Computed values

MoTeSe on MoS2 by HSE06 with r2SCAN's spin-orbit shift -> computed band gap E_g of MoS2 2.07 eV, computed band gap E_g of MoTeSe 1.59 eV
BN/arsenene heterobilayer by HSE06 with r2SCAN's spin-orbit shift -> computed band gap E_g of arsenene 2.12 eV, computed band gap E_g of BN 5.65 eV
In2Se3-tet on Mo0.5W0.5Te2 by HSE06 with r2SCAN's spin-orbit shift -> computed band gap E_g of Mo0.5W0.5Te2 1.29 eV, computed band gap E_g of In2Se3-tet 1.50 eV
BiOCl on CdPSe3 by HSE06 with r2SCAN's spin-orbit shift -> computed band gap E_g of CdPSe3 2.37 eV, computed band gap E_g of BiOCl 3.51 eV
In2Se3-tet/GaS heterobilayer by HSE06 with r2SCAN's spin-orbit shift -> computed band gap E_g of GaS 3.30 eV, computed band gap E_g of In2Se3-tet 1.50 eV
LaOBr on HfNBr by HSE06 with r2SCAN's spin-orbit shift -> computed band gap E_g of HfNBr 2.97 eV, computed band gap E_g of LaOBr 5.54 eV
WTeS/Mo0.75W0.25Te2 heterobilayer by HSE06 with r2SCAN's spin-orbit shift -> computed band gap E_g of Mo0.75W0.25Te2 1.33 eV, computed band gap E_g of WTeS 1.65 eV
SnS2/WS2 heterobilayer by HSE06 with r2SCAN's spin-orbit shift -> computed band gap E_g of WS2 2.04 eV, computed band gap E_g of SnS2 2.46 eV
BiOBr/PtTeS heterobilayer by HSE06 with r2SCAN's spin-orbit shift -> computed band gap E_g of PtTeS 1.23 eV, computed band gap E_g of BiOBr 3.08 eV
SnS/PdS2 heterobilayer by HSE06 with r2SCAN's spin-orbit shift -> computed band gap E_g of PdS2 2.21 eV, computed band gap E_g of SnS 2.13 eV
GaS on Mo0.5W0.5Se2 by HSE06 with r2SCAN's spin-orbit shift -> computed band gap E_g of Mo0.5W0.5Se2 1.76 eV, computed band gap E_g of GaS 3.30 eV
WSi2N4/ZrS3 heterobilayer by HSE06 with r2SCAN's spin-orbit shift -> computed band gap E_g of ZrS3 2.01 eV, computed band gap E_g of WSi2N4 2.73 eV
Mo0.5W0.5S2 on PbFI by HSE06 with r2SCAN's spin-orbit shift -> computed band gap E_g of PbFI 2.77 eV, computed band gap E_g of Mo0.5W0.5S2 2.05 eV
CdBr2/WSe2 heterobilayer by HSE06 with r2SCAN's spin-orbit shift -> computed band gap E_g of WSe2 1.72 eV, computed band gap E_g of CdBr2 4.38 eV
CaI2/MgAl2S4 heterobilayer by HSE06 with r2SCAN's spin-orbit shift -> computed band gap E_g of MgAl2S4 3.02 eV, computed band gap E_g of CaI2 4.65 eV
WTe2/MoSTe heterobilayer by HSE06 with r2SCAN's spin-orbit shift -> computed band gap E_g of MoSTe 1.49 eV, computed band gap E_g of WTe2 1.14 eV
MgCl2 on GeH by HSE06 with r2SCAN's spin-orbit shift -> computed band gap E_g of GeH 1.95 eV, computed band gap E_g of MgCl2 7.44 eV
MgI2/MoTe2 heterobilayer by HSE06 with r2SCAN's spin-orbit shift -> computed band gap E_g of MoTe2 1.37 eV, computed band gap E_g of MgI2 4.25 eV
Mg(OH)2/Mo0.25W0.75Se2 heterobilayer by HSE06 with r2SCAN's spin-orbit shift -> computed band gap E_g of Mo0.25W0.75Se2 1.74 eV, computed band gap E_g of Mg(OH)2 4.69 eV
MoTe2/MoSe2 heterobilayer by HSE06 with r2SCAN's spin-orbit shift -> computed band gap E_g of MoSe2 1.79 eV, computed band gap E_g of MoTe2 1.37 eV
SnS2/PtSe2 heterobilayer by HSE06 with r2SCAN's spin-orbit shift -> computed band gap E_g of PtSe2 1.74 eV, computed band gap E_g of SnS2 2.46 eV
PbO/PbFI heterobilayer by HSE06 with r2SCAN's spin-orbit shift -> computed band gap E_g of PbFI 2.77 eV, computed band gap E_g of PbO 3.56 eV
WSeS on WS2 by HSE06 with r2SCAN's spin-orbit shift -> computed band gap E_g of WS2 2.04 eV, computed band gap E_g of WSeS 1.90 eV
CF/SnSe2 heterobilayer by HSE06 with r2SCAN's spin-orbit shift -> computed band gap E_g of SnSe2 1.45 eV, computed band gap E_g of CF 4.91 eV